DFT results

- Cu1 Ga1 Pt4 in No. 12: SevenNet-0 (machine-learned potential) E_form -0.3 eV/atom
- ZrTiWTe6 in P312: HSE06 hybrid DFT N(E) within ~0.4 eV of E_F 0.429 states/eV per atom
- Mg1 Sc1 Zr1 in No. 129, neutral O at an interstitial site (O_i), 24-atom cell, from the pure elements: SCAN (remark: doubtful: it includes the strain energy of another functional's geometry) E_form -6.0 eV
- FeSi2 (iron disilicide) in No. 123, Sb substituting for Si (Sb_Si), 1 in 36: optB88-vdW (remark: doubtful: it includes the strain energy of another functional's geometry) substitution energy 2.2 eV
- Cu2 Nb1 Si4 Zr1 in No. 99, Sc substituting for Zr (Sc_Zr), 1 in 4: r2SCAN meta-GGA N(E) within ~0.4 eV of E_F 0.241 states/eV per atom
- RhCu5, (010) film, about 7 Å thick, with Ag for the outermost Cu: HSE12s calculated band gap 0.0 eV
- ScGa2AlN4 in Cmmm, Ge substituting for Ga, 1 in 8: HSE06 hybrid DFT calculated largest gap near E_F 0.929 eV, calculated gap between the highest occupied and lowest unoccupied levels 0.000 eV
- Al1 As2 Ga3 In1 P3 in No. 8: PET-MAD-S 1.6 (machine-learned potential) Voigt–Reuss–Hill shear modulus 41.20 GPa, VRH Young's modulus 103.4 GPa, maximum zone-centre vibrational frequency of the computational cell 416.6 cm-1, InAl4P3As2–InGa4P3As2 mixing energy (Imm2 endmembers as reference) 3.725 meV per atom, polycrystalline Poisson's ratio ν (Hill average) 0.255, Vickers hardness H_V from an empirical formula 6.221 GPa
- Mg3Cd2Zn3S8 in Pm, neutral Mg vacancy (site 1 of 3), 32-atom cell: r2SCAN meta-GGA mean outward relaxation of the nearest neighbours around the defect 0.094 Å, largest displacement magnitude among host-lattice atoms 0.287 Å
- (110) Hf4 Mg1 Zr5 surface in No. 123, 8.9 Å film: DFT (PBEsol) calculated band gap 0.0 eV
- Au1 Sr1 Zn1 in No. 62: HSE06 hybrid DFT E_form -0.5 eV/atom
- (110) antifluorite dimagnesium carbide surface, 3.8 Å film: r2SCAN meta-GGA calculated band gap 0.0 eV
- Ca1 Ga1 Rh1 Sr1, (11-20) thin film, about 11 Å thick (on the ordered crystal's own axes): DFT (PBEsol) N(E) within ~0.2 eV of E_F 0.669 states/eV per atom
- Mg3ZrAu2 in Pmc21: HISS N(E) within ~0.4 eV of E_F 0.404 states/eV per atom
- Ca2Zn7Ga in P-4m2, neutral Ga interstitial, 30-atom cell, from the pure elements: PET-MAD-S 1.6 (machine-learned potential) E_form 1.2 eV
- Ge1 La4 Mg3 in No. 123: PET-MAD-S 1.6 (machine-learned potential) V/N 30 Å³/atom
- (100) Ba1 P1 Pd1 surface in No. 109, 8.7 Å film: r2SCAN+SOC work function Φ 2.7 eV
- (001) C1 N2 Nb1 Zr2 surface in No. 139, 13.7 Å film: r2SCAN+rVV10 work function Φ 2.4 eV
- MgLa2InN in P4/mmm: HSE06 hybrid DFT N(E) within ~0.4 eV of E_F 0.244 states/eV per atom
- (10-11) Co3 Sn4 surface in No. 166, 10.3 Å film: HSE06 hybrid DFT work function Φ 4.3 eV
- Pb3O4 (red lead) in No. 55, Bi substituting for Pb (Bi_Pb) (site 1 of 2), 1 in 12: rev-vdW-DF2 (remark: doubtful: the moment doesn't fit the electron count, so bands are partly filled on this k-mesh) net spin magnetic moment per cell 0.771 Bohr magnetons, maximum spin magnetic moment on a single atom 0.108 Bohr magnetons
- In6NP3As2 in Cm: HSE06 hybrid DFT (remark: doubtful: it includes the strain energy of another functional's geometry) E_form -0.2 eV/atom
- (0001) Sn2 Ta1 surface in No. 181, 14.8 Å film: HSEsol+SOC N(E) within ~0.2 eV of E_F 0.498 states/eV per atom
- Au3Ag7 in C2/m: OFR2 (remark: doubtful: it includes the strain energy of another functional's geometry) E_form -0.1 eV/atom